| Formula | Symmetry | System | Method | Remark | Substitution energy [eV] |
|---|---|---|---|---|---|
| La-Ag-Ga compound La4AgGa | P4/mcc | barium on the lanthanum site (Ba_La), 1 in 16 | HSE | - | 0.46 |
| AlAs2Ga5Sb4 | Pmm2 | bismuth on the antimony site (Bi_Sb) (site 4 of 4), 1 in 8 | r²SCAN | - | 0.57 |
| Pt-Ga-Bi compound Pt5GaBi | P4/mmm | tin on the bismuth site (Sn_Bi), 1 in 4 | r2SCAN+SOC | doubtful: it includes the strain energy of another functional's geometry | -1.26 |
| Ge2N4Zr | R3m | aluminum on the germanium site (Al_Ge) (3-fold site), 1 in 8 | GGA-PBEsol | - | -1.03 |
| Bi2O2Se | I4/mmm | sulfur on the selenium site (S_Se), 1 in 5 | HSE | - | 0.13 |
| rhombohedral BaBiO3 | R-3 | sodium on the bismuth site (Na_Bi) (site 2 of 2), 1 in 8 | BEEF-vdW | doubtful: it includes the strain energy of another functional's geometry | 0.43 |
| Al2CNNb4 | P-3m1 | bismuth on the niobium site (Bi_Nb) (next to 3 C), 1 in 16 | GGA-PBEsol | - | 5.36 |
| monoclinic As2Se3 | - | antimony on the selenium site (Sb_Se) (site 2 of 3), 1 in 24 | HSE06+D3(BJ) | doubtful: it includes the strain energy of another functional's geometry | 1.29 |